{"compound": "NaTcRhP2 (sodium technetium rhodium phosphide)", "space_group": "I-4m2, no. 119", "method": "r²SCAN", "imaginary part of the interband dielectric function at 3 eV": 10, "imaginary part of the interband dielectric function at 5 eV": 10}